Calculations on AlInN2 (space group Pmn21) with r²SCAN yield a shear modulus (Hill average) of 87.19 GPa, a Young's modulus (Hill average) of 223.3 GPa, a Poisson's ratio (Hill average) of 0.280, a Vickers hardness (empirical estimate) of 13.17 GPa and a longitudinal speed of sound in a polycrystal of 7.188 km/s.